| Formula | Case | Functional | Remark | Quadrupole coupling C_Q of ¹⁷O [MHz] |
|---|---|---|---|---|
| amorphous In-Ga-Zn oxide (In:Ga:Zn = 2:2:1) | O atom (bonded to 1 In and 2 Ga; 2.63 Å from the defect) at interstitial H (charge -1; as H on metal; nearest metals In at 1.8 Å, In at 1.9 Å, Ga at 2.7 Å, Ga at 3.2 Å and In at 3.4 Å) | HSE06 on r²SCAN geometries | such values missed their lab check; a learned potential made the glass; usually not the lowest form at this charge | 5.17 |